Computed values

| Formula | Symmetry | Method | Bulk modulus [GPa] |
|---|---|---|---|
| NbTaC | P3m1 | DFT-PBE | 240 |